First-principles data

Q: What does r2SCAN molecular dynamics give for the recoil ejection of MoH from the surface of H/Mo(110) at a coverage of 1.2 atoms/nm² (kick along the outward normal to the group MoH as a whole with ligands that it shared with its neighbours, which has 10 Mo-Mo and 2 H-Mo bonds to the surface and whose Mo lies 1.11 Å below the highest atom, 0.84 nm² cell at 0 K) (remark: not checked against measurements)?
A: The outward kinetic energy left to the Mo once it has escaped (estimated after a recoil of 7.852 eV) is 0.17 eV and the outward kinetic energy left to the Mo once it has escaped (estimated after a recoil of 12.19 eV) is 4.53 eV.